Q: What does r2SCAN+rVV10 give for a Pca2_1 Hf0.5Zr0.5O2 (011) slab in vacuum (8 cation layers) (polar c axis, layer-by-layer Hf/Zr ordering, no adsorbates) (remark: not checked against measurements; it may have no barrier to the lower form; only metastable)?
A: The mean metal–ligand bond distance ⟨d⟩ in metal layer 7 numbered from the positive polar face is 2.119 Å and the mean metal–ligand bond distance ⟨d⟩ in metal layer 8 numbered from the positive polar face is 2.083 Å.

Task: estimate the r2SCAN+rVV10 result for a free-standing (101) film of 8 cation layers cut from polar orthorhombic (Pca21) ZrO2 (polar axis c, with 3 × (O replaced by NH) on each face per 37 Å² cell) (remark: not checked against measurements; it may have no barrier to the lower form; only metastable).
Answer: mean metal–ligand bond distance ⟨d⟩ in metal layer 7 numbered from the positive polar face 2.151 Å and mean metal–ligand bond distance ⟨d⟩ in metal layer 8 numbered from the positive polar face 2.102 Å